crystal	space group	theory	result
AlPoI	P21/c	r²SCAN+rVV10	number of electrons in occupied 3p states per Al atom 1.8; number of electrons in occupied 6p states per Po atom 4.2; normalized first moment of the occupied Po 6p projected density of states about the VBM -1.89 eV; number of electrons in occupied 5p states per I atom 5.3; normalized first moment of the occupied I 5p projected density of states about the VBM -1.76 eV
SnGa3In3	#148	r2SCAN meta-GGA	number of electrons in occupied 4p states per Ga atom 1.8; centroid of the occupied Ga 4p PDOS (EF = 0) -3.76 eV; number of electrons in occupied 5s states per Sn atom 1.4; centroid of the occupied Sn 5s PDOS (EF = 0) -6.68 eV; number of electrons in occupied 5p states per Sn atom 2.3; centroid of the occupied Sn 5p PDOS (EF = 0) -3.04 eV
Zr4Fe7Si6	Im-3m	r2SCAN meta-GGA	number of electrons in occupied 4d states per Zr atom 3.3; centroid of the occupied Zr 4d PDOS (EF = 0) -2.61 eV; number of electrons in occupied 3d states per Fe atom 6.8; centroid of the occupied Fe 3d PDOS (EF = 0) -2.23 eV; number of electrons in occupied 3p states per Si atom 3.0; centroid of the occupied Si 3p PDOS (EF = 0) -3.60 eV
Ru2AgBa3O9	#164	r2SCAN meta-GGA	number of electrons in occupied 2p states per O atom 5.0; centroid of the occupied O 2p PDOS (EF = 0) -2.89 eV
Bi2OSe2	#36	r²SCAN+rVV10	number of electrons in occupied 6s states per Bi atom 1.9; normalized first moment of the occupied Bi 6s projected density of states about the VBM -9.80 eV; number of electrons in occupied 6p states per Bi atom 1.8; normalized first moment of the occupied Bi 6p projected density of states about the VBM -3.54 eV; number of electrons in occupied 2p states per O atom 4.9; normalized first moment of the occupied O 2p projected density of states about the VBM -3.27 eV
GaPt6Si	#121	r2SCAN meta-GGA	number of electrons in occupied 5d states per Pt atom 9.0; centroid of the occupied Pt 5d PDOS (EF = 0) -3.58 eV; number of electrons in occupied 4s states per Ga atom 1.2; centroid of the occupied Ga 4s PDOS (EF = 0) -7.58 eV; number of electrons in occupied 4p states per Ga atom 2.2; centroid of the occupied Ga 4p PDOS (EF = 0) -5.01 eV
Mn5MgO8	#119	r²SCAN+U	number of electrons in occupied 3d states per Mn atom 5.0; normalized first moment of the occupied Mn 3d projected density of states about the VBM -3.52 eV; number of electrons in occupied 2p states per O atom 5.2; normalized first moment of the occupied O 2p projected density of states about the VBM -3.79 eV
RbAg2C2O6	#2	r2SCAN meta-GGA	number of electrons in occupied 4p states per Rb atom 6.0; centroid of the occupied Rb 4p PDOS (EF = 0) -10.02 eV; number of electrons in occupied 4d states per Ag atom 9.7; centroid of the occupied Ag 4d PDOS (EF = 0) -2.52 eV; number of electrons in occupied 2p states per C atom 1.4; centroid of the occupied C 2p PDOS (EF = 0) -6.88 eV
Al3CuK2F12	#166	r2SCAN meta-GGA	number of electrons in occupied 2p states per F atom 5.7; normalized first moment of the occupied F 2p projected density of states about the VBM -7.36 eV
Mg3V2Al18	Fd-3m	r2SCAN meta-GGA	number of electrons in occupied 3d states per V atom 4.3; centroid of the occupied V 3d PDOS (EF = 0) -1.94 eV; number of electrons in occupied 3p states per Al atom 2.3; centroid of the occupied Al 3p PDOS (EF = 0) -4.13 eV
HS2IO8	#14	r²SCAN+rVV10	number of electrons in occupied 1s states per H atom 0.4; normalized first moment of the occupied H 1s projected density of states about the VBM -8.99 eV; number of electrons in occupied 3p states per S atom 1.3; normalized first moment of the occupied S 3p projected density of states about the VBM -6.46 eV; number of electrons in occupied 5p states per I atom 3.3; normalized first moment of the occupied I 5p projected density of states about the VBM -3.02 eV
GaRu3Y3	#63	r2SCAN meta-GGA	number of electrons in occupied 4d states per Y atom 1.9; centroid of the occupied Y 4d PDOS (EF = 0) -2.15 eV; number of electrons in occupied 4d states per Ru atom 7.4; centroid of the occupied Ru 4d PDOS (EF = 0) -2.25 eV; number of electrons in occupied 4s states per Ga atom 1.2; centroid of the occupied Ga 4s PDOS (EF = 0) -6.93 eV
SnPd4BaP2	#123	r2SCAN meta-GGA	number of electrons in occupied 5p states per Ba atom 6.0; centroid of the occupied Ba 5p PDOS (EF = 0) -13.86 eV; number of electrons in occupied 4d states per Pd atom 9.3; centroid of the occupied Pd 4d PDOS (EF = 0) -3.62 eV; number of electrons in occupied 5s states per Sn atom 1.5; centroid of the occupied Sn 5s PDOS (EF = 0) -7.69 eV
MoNpCdO6	#102	r²SCAN+U	number of electrons in occupied 4d states per Mo atom 3.6; normalized first moment of the occupied Mo 4d projected density of states about the VBM -4.24 eV; number of electrons in occupied 2p states per O atom 4.8; normalized first moment of the occupied O 2p projected density of states about the VBM -4.05 eV
C9H20N2O4	#4	r²SCAN+rVV10	number of electrons in occupied 2p states per N atom 3.9; normalized first moment of the occupied N 2p projected density of states about the VBM -6.53 eV
Ti2Nb2GaC3	P63/mmc	r2SCAN meta-GGA	number of electrons in occupied 3d states per Ti atom 2.8; centroid of the occupied Ti 3d PDOS (EF = 0) -2.43 eV; number of electrons in occupied 4d states per Nb atom 3.9; number of electrons in occupied 4s states per Ga atom 1.2; centroid of the occupied Ga 4s PDOS (EF = 0) -5.90 eV; number of electrons in occupied 4p states per Ga atom 2.3